Simulation summary

HSE predicts that Be8S7O (No. 44) has a theoretical density of 2.351 g/cm3, a mean nearest-neighbour (NN) spacing of 1.950 angstrom, a lattice parameter along the a axis of 6.710 angstrom, a length of lattice vector b of 8.253 angstrom, a unit cell dimension c of 7.974 angstrom and a mean bond length at the O site for 4-fold coordination of 1.772 angstrom.

GGA-PBEsol gives the (1 0 0) face of potassium hydrosulfide (KHS) (No. 63) (9.3 Å film) a surface energy σ of 0.2 J/m2.